Simulation summary

BaLaON (Pca21, orthorhombic) was studied in r²SCAN, where its longitudinal e_max equals 2.43 C m⁻², its maximum longitudinal piezoelectric strain coefficient equals 153 pC/N, its maximum shear piezoelectric coefficient d equals 163 pC/N, its hydrostatic charge coefficient dh (absolute value) equals 45.3 pC/N, its maximum longitudinal piezoelectric voltage coefficient equals 257 mV m/N and its maximum piezoelectric coupling k² for the thickness mode equals 34.8 %.
Bi12MnO20 (C2, monoclinic) was studied in r²SCAN+U and PBEsol+U, where its longitudinal e_max equals 1.32 C m⁻², its maximum longitudinal piezoelectric strain coefficient equals 26.4 pC/N, its maximum shear piezoelectric coefficient d equals 48.7 pC/N, its hydrostatic charge coefficient dh (absolute value) equals 10.4 pC/N, its maximum longitudinal piezoelectric voltage coefficient equals 66.0 mV m/N and its maximum piezoelectric coupling k² for the thickness mode equals 5.6 %.
Within r²SCAN and HSE06, chalcomenite (CuSeO3·2H2O) is found to have a longitudinal e_max of 0.10 C m⁻², a maximum longitudinal piezoelectric strain coefficient of 1.6 pC/N, a maximum shear piezoelectric coefficient d of 7.3 pC/N, a hydrostatic charge coefficient dh (absolute value) of 0.0 pC/N, a maximum longitudinal piezoelectric voltage coefficient of 32.9 mV m/N and a maximum piezoelectric coupling k² for the thickness mode of 0.3 %.
Within r²SCAN, Ge2ON2 (Imm2) is found to have a longitudinal e_max of 0.39 C m⁻², a maximum longitudinal piezoelectric strain coefficient of 3.3 pC/N, a maximum shear piezoelectric coefficient d of 7.6 pC/N, a hydrostatic charge coefficient dh (absolute value) of 0.1 pC/N, a maximum longitudinal piezoelectric voltage coefficient of 53.3 mV m/N and a maximum piezoelectric coupling k² for the thickness mode of 1.5 %.
Within r²SCAN+rVV10 and r²SCAN, In5As3Se3 (Pmm2, orthorhombic) is found to have a longitudinal e_max of 0.22 C m⁻², a maximum longitudinal piezoelectric strain coefficient of 5.0 pC/N, a maximum shear piezoelectric coefficient d of 11.8 pC/N, a hydrostatic charge coefficient dh (absolute value) of 0.9 pC/N, a maximum longitudinal piezoelectric voltage coefficient of 46.4 mV m/N and a maximum piezoelectric coupling k² for the thickness mode of 0.6 %.
Within r²SCAN+rVV10 and r²SCAN, BaCaZnP2 (Cmc21, orthorhombic) is found to have a longitudinal e_max of 1.12 C m⁻², a maximum longitudinal piezoelectric strain coefficient of 24.0 pC/N, a maximum shear piezoelectric coefficient d of 32.1 pC/N, a hydrostatic charge coefficient dh (absolute value) of 7.5 pC/N, a maximum longitudinal piezoelectric voltage coefficient of 126 mV m/N and a maximum piezoelectric coupling k² for the thickness mode of 10.4 %.
Ba2HfTiO6 (P4mm, tetragonal) was studied in r²SCAN, where its longitudinal e_max equals 1.98 C m⁻², its maximum longitudinal piezoelectric strain coefficient equals 9.9 pC/N, its maximum shear piezoelectric coefficient d equals 8.4 pC/N, its hydrostatic charge coefficient dh (absolute value) equals 6.5 pC/N, its maximum longitudinal piezoelectric voltage coefficient equals 42.1 mV m/N and its maximum piezoelectric coupling k² for the thickness mode equals 7.3 %.
In2Te2S (Imm2, orthorhombic) was studied in r²SCAN+rVV10 and r²SCAN, where its longitudinal e_max equals 0.39 C m⁻², its maximum longitudinal piezoelectric strain coefficient equals 11.3 pC/N, its maximum shear piezoelectric coefficient d equals 25.5 pC/N, its hydrostatic charge coefficient dh (absolute value) equals 4.4 pC/N, its maximum longitudinal piezoelectric voltage coefficient equals 116 mV m/N and its maximum piezoelectric coupling k² for the thickness mode equals 2.7 %.
Al2TeSe2 (I41md, tetragonal) was studied in r²SCAN+rVV10 and r²SCAN, where its longitudinal e_max equals 0.10 C m⁻², its maximum longitudinal piezoelectric strain coefficient equals 1.9 pC/N, its maximum shear piezoelectric coefficient d equals 3.8 pC/N, its hydrostatic charge coefficient dh (absolute value) equals 1.6 pC/N, its maximum longitudinal piezoelectric voltage coefficient equals 31.8 mV m/N and its maximum piezoelectric coupling k² for the thickness mode equals 0.3 %.
chalcopyrite CuAlSe2 was studied in r²SCAN, where its longitudinal e_max equals 0.05 C m⁻², its maximum longitudinal piezoelectric strain coefficient equals 0.6 pC/N, its maximum shear piezoelectric coefficient d equals 1.3 pC/N, its hydrostatic charge coefficient dh (absolute value) equals 0.0 pC/N, its maximum longitudinal piezoelectric voltage coefficient equals 7.9 mV m/N and its maximum piezoelectric coupling k² for the thickness mode equals 0.0 %.
Y2Cu2O2TeSe (P4mm, tetragonal) was studied in r²SCAN, where its longitudinal e_max equals 0.21 C m⁻², its maximum longitudinal piezoelectric strain coefficient equals 3.1 pC/N, its maximum shear piezoelectric coefficient d equals 6.9 pC/N, its hydrostatic charge coefficient dh (absolute value) equals 1.4 pC/N, its maximum longitudinal piezoelectric voltage coefficient equals 19.8 mV m/N and its maximum piezoelectric coupling k² for the thickness mode equals 0.3 %.
BiGeF5 (P1, triclinic) was studied in r²SCAN, where its longitudinal e_max equals 1.56 C m⁻², its maximum longitudinal piezoelectric voltage coefficient equals 511 mV m/N, its maximum piezoelectric coupling k² for the thickness mode equals 44.8 %, its maximum thickness-shear electromechanical coupling coefficient k² equals 26.6 % and its largest effective e31 of a substrate-clamped film equals 1.06 C m⁻².
Within r²SCAN+rVV10 and r²SCAN, CdZnSe2 (P3m1, trigonal) is found to have a longitudinal e_max of 0.26 C m⁻², a maximum longitudinal piezoelectric strain coefficient of 6.9 pC/N, a maximum shear piezoelectric coefficient d of 12.6 pC/N, a hydrostatic charge coefficient dh (absolute value) of 1.0 pC/N, a maximum longitudinal piezoelectric voltage coefficient of 79.8 mV m/N and a maximum piezoelectric coupling k² for the thickness mode of 1.0 %.
Within r²SCAN, langasite-type Ba3Zn3(TeO6)(PO4)2 is found to have a longitudinal e_max of 0.45 C m⁻², a maximum longitudinal piezoelectric strain coefficient of 7.4 pC/N, a maximum shear piezoelectric coefficient d of 14.9 pC/N, a hydrostatic charge coefficient dh (absolute value) of 0.0 pC/N, a maximum longitudinal piezoelectric voltage coefficient of 72.1 mV m/N and a maximum piezoelectric coupling k² for the thickness mode of 1.8 %.
Ni4TiGeO8 (F-43m, cubic) was studied in r²SCAN+U and HSE06, where its longitudinal e_max equals 0.03 C m⁻², its maximum longitudinal piezoelectric strain coefficient equals 0.2 pC/N, its maximum shear piezoelectric coefficient d equals 0.3 pC/N, its hydrostatic charge coefficient dh (absolute value) equals 0.0 pC/N, its maximum longitudinal piezoelectric voltage coefficient equals 1.9 mV m/N and its maximum piezoelectric coupling k² for the thickness mode equals 0.0 %.
Ag2IF·H2O (P21, monoclinic) was studied in r²SCAN+rVV10 and r²SCAN, where its longitudinal e_max equals 0.23 C m⁻², its maximum longitudinal piezoelectric strain coefficient equals 4.2 pC/N, its maximum shear piezoelectric coefficient d equals 8.5 pC/N, its hydrostatic charge coefficient dh (absolute value) equals 2.8 pC/N, its maximum longitudinal piezoelectric voltage coefficient equals 49.9 mV m/N and its maximum piezoelectric coupling k² for the thickness mode equals 0.8 %.
Within r²SCAN, Sr2MoO5 (P1, triclinic) is found to have a longitudinal e_max of 0.51 C m⁻², a maximum longitudinal piezoelectric strain coefficient of 6.1 pC/N, a maximum shear piezoelectric coefficient d of 6.8 pC/N, a hydrostatic charge coefficient dh (absolute value) of 2.3 pC/N, a maximum longitudinal piezoelectric voltage coefficient of 73.8 mV m/N and a maximum piezoelectric coupling k² for the thickness mode of 2.9 %.
Hf3O3N2 (Cm, monoclinic) was studied in r²SCAN, where its longitudinal e_max equals 0.31 C m⁻², its maximum longitudinal piezoelectric strain coefficient equals 1.7 pC/N, its maximum shear piezoelectric coefficient d equals 3.6 pC/N, its hydrostatic charge coefficient dh (absolute value) equals 1.0 pC/N, its maximum longitudinal piezoelectric voltage coefficient equals 13.0 mV m/N and its maximum piezoelectric coupling k² for the thickness mode equals 0.2 %.
Within r²SCAN, NaH2PO4·2H2O (P212121, orthorhombic) is found to have a longitudinal e_max of 0.05 C m⁻², a maximum longitudinal piezoelectric strain coefficient of 1.4 pC/N, a maximum shear piezoelectric coefficient d of 3.2 pC/N, a hydrostatic charge coefficient dh (absolute value) of 0.0 pC/N, a maximum longitudinal piezoelectric voltage coefficient of 31.8 mV m/N and a maximum piezoelectric coupling k² for the thickness mode of 0.1 %.
Within r²SCAN+U and HSE06, grattarolaite (Fe3O3(PO4)) is found to have a longitudinal e_max of 0.84 C m⁻², a maximum longitudinal piezoelectric strain coefficient of 5.9 pC/N, a maximum shear piezoelectric coefficient d of 10.8 pC/N, a hydrostatic charge coefficient dh (absolute value) of 3.2 pC/N, a maximum longitudinal piezoelectric voltage coefficient of 55.6 mV m/N and a maximum piezoelectric coupling k² for the thickness mode of 2.8 %.
Within r²SCAN+rVV10 and r²SCAN, Ag3Ga3SiSe8 (P-4, tetragonal) is found to have a longitudinal e_max of 0.22 C m⁻², a maximum longitudinal piezoelectric strain coefficient of 5.5 pC/N, a maximum shear piezoelectric coefficient d of 12.5 pC/N, a hydrostatic charge coefficient dh (absolute value) of 0.0 pC/N, a maximum longitudinal piezoelectric voltage coefficient of 62.8 mV m/N and a maximum piezoelectric coupling k² for the thickness mode of 0.7 %.
Within r²SCAN+U and HSE06, LuCrO4 (I4122, tetragonal) is found to have a longitudinal e_max of 0.00 C m⁻², a maximum longitudinal piezoelectric strain coefficient of 0.0 pC/N, a maximum shear piezoelectric coefficient d of 2.3 pC/N, a hydrostatic charge coefficient dh (absolute value) of 0.0 pC/N, a maximum longitudinal piezoelectric voltage coefficient of 0.0 mV m/N and a maximum piezoelectric coupling k² for the thickness mode of 0.0 %.
Within PBEsol+U, TiTaO4 (I41md) is found to have a longitudinal e_max of 0.36 C m⁻², a maximum longitudinal piezoelectric strain coefficient of 1.5 pC/N, a maximum shear piezoelectric coefficient d of 3.3 pC/N, a hydrostatic charge coefficient dh (absolute value) of 0.6 pC/N, a maximum longitudinal piezoelectric voltage coefficient of 5.8 mV m/N and a maximum piezoelectric coupling k² for the thickness mode of 0.2 %.
Within r²SCAN, BiAlO3 (R3m, rhombohedral) is found to have a longitudinal e_max of 5.20 C m⁻², a maximum longitudinal piezoelectric strain coefficient of 90.6 pC/N, a maximum shear piezoelectric coefficient d of 187 pC/N, a hydrostatic charge coefficient dh (absolute value) of 18.5 pC/N, a maximum longitudinal piezoelectric voltage coefficient of 112 mV m/N and a maximum piezoelectric coupling k² for the thickness mode of 36.2 %.